DFT results

Q: What does r²SCAN give for In3NiTi8B12 (space group P-3, #147)?
A: The heat of formation is -0.85 eV per atom.

Q: What does r2SCAN+U give for PuRbCl6 (space group P-31c, #163)?
A: The volume per atom is 34.0 Å^3/atom.

Task: estimate the r2SCAN+rVV10 result for a (131) slab of CuY2CsSe4 (space group Cmcm, #63).
Answer: surface energy per unit area 0.60 J/m²

Task: estimate the r2SCAN+rVV10 result for Mg2Rb3BrCl6 (space group P4/mmm, #123).
Answer: volume per atom 27.6 Å^3/atom

Q: What does r2SCAN with the RPA's correction give for a neutral N vacancy in TiMoN2 (space group P63/mmc)?
A: The nitrogen vacancy energy E_vac with the random-phase approximation (RPA) correction is 0.61 eV.

Q: What does r²SCAN give for Ru7Nb3O20 (space group P2/c)?
A: The bulk elastic modulus is 234 GPa.

Task: estimate the r²SCAN result for AlRuFeNb (space group F-43m, #216).
Answer: D_calc 8.38 g/cm^3, energy relative to the most stable decomposition products 36 meV/atom and cohesive energy 5.70 eV per atom

Q: What does r2SCAN, against HSE06's band edges give for N on O's site in Ca9Sb2(BO3)3As (space group P63/mcm)?
A: The dopant acceptor level above the VBM is 0.66 eV and the ionisation energy of the defect's deepest level with respect to the closer band edge is 0.66 eV.

Q: What does r²SCAN give for Zr4AlPb2N2 (space group R3m)?
A: The heat of formation is -0.99 eV per atom.

Q: What does HSEsol give for monoclinic LaTaO4 (space group P21/c)?
A: The net spin moment is 0.00 μ_B/atom.

Q: What does r²SCAN give for CeTlSe2 (space group R-3m, #166)?
A: The bulk elastic modulus is 39 GPa.

Q: What does r2SCAN+rVV10 give for BeLiB5As (space group Cmce, #64)?
A: The volume per atom is 9.5 Å^3/atom.